r2SCAN predicts that the (10-10) surface plane of Fe3CoGa (space group R-3m) has a surface energy σ of 2.37 J/m^2. the study of a defect (r2SCAN, against HSE06's band edges, with one trapped carrier's self-interaction removed) gives the As_{Se} defect in Bi3(Se2O5)(SeO3)3F (space group P21) a defect formation energy at mid-gap under the most favorable growth conditions of 0.64 eV. r2SCAN predicts that the (001) surface plane of Y2Ni2Ga (space group Immm) (remark: on (001), next to Ni and Y) has a kinetic barrier to dissociation of surface-bound N2 with the r2SCAN meta-GGA of 0.52 eV and a r²SCAN co-adsorption energy of adjacent N2 fragments of -2.74 eV. r2SCAN+rVV10 gives the (101) surface of WIn3Al8Sb12 (space group P1) a surface energy σ of 0.66 J/m^2. r2SCAN predicts that the (010) surface plane of La2O2(O2) (space group C2/m) (remark: with the H2O split) has a ΔE_ads of H2O of -1.71 eV. r2SCAN predicts that the (11-20) surface of Nb7Zn6 (space group R-3m) has a surface energy σ of 2.17 J/m^2. r2SCAN predicts that Mn7AuN2 (space group P4/mmm) has an average volume per atom of 12.8 Å3/atom. r2SCAN predicts that the C_{i} defect in Ni9GaB8 (space group Cmcm) has an E_bind (single C interstitial) of -3.18 eV, a volume change on inserting one C atom of 8.9 Å^3 and a Δμ_tot of the cell upon incorporation of a single C atom of 0.00 μB.